First-principles data

SrPd2Bi [R-3m], neutral Pd interstitial, 32-atom cell, from the pure elements by MACE-MPA-0 (machine-learned potential) → formation energy -0.15 eV
Rb3MnH5 [I4/mcm], neutral H vacancy (1-fold site), 36-atom cell, from the pure elements by r2SCAN meta-GGA (remark: not the ground state; doubtful: the run may have ended in a false, metastable or unconverged electronic or spin state) → formation energy 1.30 eV
Ti2RhPtCu2Al2 [P-4m2, no. 115], neutral missing Pt atom, relative to the pure elements, supercell of 32 atoms by rev-vdW-DF2 (remark: doubtful: it includes the strain energy of another functional's geometry) → formation energy 3.16 eV
InGa5P6 [P2, no. 3], neutral missing P atom (next to 3 Ga and 1 In), relative to the pure elements, supercell of 24 atoms by MACE-MPA-0 (machine-learned potential) → formation energy 2.26 eV
Na2PbGeSe4 [Cm, no. 8], neutral antisite Pb on the Se sublattice (site 2 of 3), relative to the pure elements, supercell of 32 atoms by PET-OMAD-S (machine-learned potential) → formation energy 2.18 eV
Ge3Bi2S6 [R3m, no. 160], neutral missing S atom (site 1 of 6), relative to the pure elements, supercell of 33 atoms by r2SCAN+SOC (remark: doubtful: it includes the strain energy of another functional's geometry) → formation energy 1.29 eV
Ge4Se3Te [Pm, no. 6], neutral missing Se atom (site 1 of 3), relative to the pure elements, supercell of 32 atoms by MACE-MPA-0 (machine-learned potential) (remark: doubtful: it includes the strain energy of another functional's geometry) → formation energy 2.05 eV
Ga3AlAs4 [Pmm2, no. 25], neutral antisite Al on the Ga sublattice (site 2 of 2), relative to the pure elements, supercell of 32 atoms by rVV10 (remark: doubtful: it includes the strain energy of another functional's geometry) → formation energy -0.35 eV
Mo4Cr5 [I4/mmm, no. 139], neutral missing Mo atom, 27-atom simulation cell, Mo-rich chemical potentials by PET-MAD-S 1.6 (machine-learned potential) → formation energy 2.79 eV
Sc2InAlN4 [Cmmm, no. 65], neutral antisite Al on the In sublattice, relative to the pure elements, supercell of 48 atoms by DFT (PBEsol) → formation energy -2.48 eV
V6MoAl [Pm-3, no. 200], neutral missing Al atom, relative to the pure elements, supercell of 32 atoms by HSE06 hybrid DFT (remark: doubtful: it includes the strain energy of another functional's geometry) → formation energy 4.73 eV
V3NiO8 [C2, no. 5], neutral H interstitial, relative to the pure elements, supercell of 24 atoms by r2SCAN meta-GGA (remark: doubtful: it includes the strain energy of another functional's geometry) → formation energy 0.02 eV